Simulation summary

At the PBEsol+SOC level, Mg₂CoAs₂O₈ (P1̄) shows a net magnetic moment μ of 0.2 μB/atom.
At the LDA level, an atomically thin sheet of ZrNbTe₄ (C2/m) (1 layer thick) (remark: doubtful: it includes the strain energy of another functional's geometry) shows a heat of formation of -0.5 eV atom⁻¹.